{"compound": "tetragonal Cr2Ga3Si", "space_group": "#99", "method": "DFT-r2SCAN", "net magnetization [μB/atom]": 0.1}
{"compound": "rhombohedral B2O2S", "space_group": "#167", "method": "r²SCAN+rVV10", "net magnetization [μB/atom]": 0.0}
{"compound": "orthorhombic CuMn2O5Sr", "space_group": "#62", "method": "DFT-r2SCAN", "net magnetization [μB/atom]": 0.0}
{"compound": "orthorhombic GeIrLi2O6", "space_group": "#34", "method": "DFT-r2SCAN", "net magnetization [μB/atom]": 0.0}
{"compound": "La3Si3Sb", "space_group": "C2/m", "method": "DFT-r2SCAN", "remark": "the magnetic order is undecided", "net magnetization [μB/atom]": 0.0}
{"compound": "tetragonal S4Si3", "space_group": "#119", "method": "r²SCAN+rVV10", "net magnetization [μB/atom]": 0.0}
{"compound": "orthorhombic Fe3O8V2", "space_group": "#64", "method": "r²SCAN+U", "remark": "the magnetic order is undecided", "net magnetization [μB/atom]": 0.9}
{"compound": "W2Au3P5", "space_group": "P21/m", "method": "r²SCAN+rVV10", "net magnetization [μB/atom]": 0.0}
{"compound": "rhombohedral NbNi4O8Zn", "space_group": "#160", "method": "r²SCAN+U", "net magnetization [μB/atom]": 0.2}
{"compound": "monoclinic Co2Sb4Zn3", "space_group": "#12", "method": "r²SCAN+rVV10", "net magnetization [μB/atom]": 0.0}
{"compound": "tetragonal CoCrSi2Y", "space_group": "#129", "method": "DFT-r2SCAN", "net magnetization [μB/atom]": 0.0}
{"compound": "VMoS4F", "space_group": "P1", "method": "r²SCAN+rVV10", "remark": "the magnetic order is undecided", "net magnetization [μB/atom]": 0.2}
{"compound": "LiMgSc5V2N8", "space_group": "P2/m", "method": "DFT-r2SCAN", "net magnetization [μB/atom]": 0.0}
{"compound": "orthorhombic O2ScZn", "space_group": "#71", "method": "DFT-r2SCAN", "net magnetization [μB/atom]": 0.0}
{"compound": "rhombohedral Cr6Li6MgNiO14", "space_group": "#148", "method": "r²SCAN+U", "remark": "the magnetic order is undecided", "net magnetization [μB/atom]": 0.1}
{"compound": "orthorhombic Be2Lu3Si3", "space_group": "#63", "method": "DFT-r2SCAN", "net magnetization [μB/atom]": 0.0}